At the DFT (r2SCAN) level, VRh2Pt in P4/mmm shows a largest atomic moment of 0.89 μB, a magnetisation of 0.00 T, a size of the spin polarisation at Fermi level of 0.00 % and a lead of parallel spins over the best other order of -9 meV per magnetic atom. At the DFT (r2SCAN) level, Ni2Pd6Ag in I4/mmm shows a largest atomic moment of 1.11 μB, a magnetisation of 0.32 T, a size of the spin polarisation at Fermi level of 57 % and a lead of parallel spins over the best other order of 6 meV per magnetic atom. At the r2SCAN+U level, NiInAlO4 in Imma shows a largest atomic moment of 1.68 μB, a magnetisation of 0.00 T and a lead of parallel spins over the best other order of -6.2 meV per magnetic atom. At the hybrid DFT (HSE06) level, K2Bi3Sc2TiOs3O18 in P3 shows a largest atomic moment of 1.37 μB, a magnetisation of 0.00 T and a lead of parallel spins over the best other order of -59 meV per magnetic atom. At the DFT (r2SCAN) level, TiW2Mn in F-43m shows a largest atomic moment of 2.59 μB, a magnetisation of 0.00 T, a size of the spin polarisation at Fermi level of 0.00 % and a lead of parallel spins over the best other order of -37 meV per magnetic atom. According to DFT-PBEsol, Ti2Cr2GaC3 in P6_3/mmc has a largest atomic moment of 0.57 μB, a magnetisation of 0.00 T, a size of the spin polarisation at Fermi level of 0.00 % and a lead of parallel spins over the best other order of -8 meV per magnetic atom. At the r2SCAN+U+rVV10 level, Cu2O(SeO4) in C2/c shows a largest atomic moment of 0.69 μB, a magnetisation of 0.00 T and a lead of parallel spins over the best other order of -11 meV per magnetic atom. At the DFT (r2SCAN) level, LaYCo2Ni6B2 in P6/mmm shows a largest atomic moment of 1.75 μB, a magnetisation of 0.00 T, a size of the spin polarisation at Fermi level of 0.00 % and a lead of parallel spins over the best other order of -23 meV per magnetic atom. At the DFT-PBEsol level, Y4Mg4Co7Ir in Cmm2 (remark: the magnetic order is undecided) shows a largest atomic moment of 1.38 μB, a magnetisation of 0.34 T, a size of the spin polarisation at Fermi level of 40 % and a lead of parallel spins over the best other order of 1 meV per magnetic atom. According to DFT (r2SCAN), LiFe2Pd3Al6 in C2/m has a largest atomic moment of 1.98 μB, a magnetisation of 0.00 T, a size of the spin polarisation at Fermi level of 0.00 % and a lead of parallel spins over the best other order of -82 meV per magnetic atom. At the r2SCAN+rVV10 level, FeHfNS2 in P321 shows a largest atomic moment of 3.64 μB, a magnetisation of 0.00 T and a lead of parallel spins over the best other order of -269 meV per magnetic atom. At the DFT (r2SCAN) level, Co2TiIn in Fm-3m shows a largest atomic moment of 1.38 μB, a magnetisation of 0.00 T, a size of the spin polarisation at Fermi level of 0.00 % and a lead of parallel spins over the best other order of -70 meV per magnetic atom. According to r2SCAN+rVV10, CoTe2 in Pbca has a largest atomic moment of 1.14 μB, a magnetisation of 0.18 T, a size of the spin polarisation at Fermi level of 100 % and a lead of parallel spins over the best other order of 32 meV per magnetic atom. At the r2SCAN+rVV10 level, BiInNbTe5 in P1 (remark: the magnetic order is undecided) shows a largest atomic moment of 0.28 μB, a magnetisation of 0.01 T, a size of the spin polarisation at Fermi level of 3 % and a lead of parallel spins over the best other order of 0.0 meV per magnetic atom. According to DFT (r2SCAN), ZnHfRuO6 in P2_1/c (remark: the magnetic order is undecided) has a largest atomic moment of 0.87 μB, a magnetisation of 0.00 T, a size of the spin polarisation at Fermi level of 0.00 % and a lead of parallel spins over the best other order of -14 meV per magnetic atom. At the DFT (r2SCAN) level, CsCd4Fe5S12 in P1 shows a largest atomic moment of 3.55 μB, a magnetisation of 0.00 T and a lead of parallel spins over the best other order of -328 meV per magnetic atom.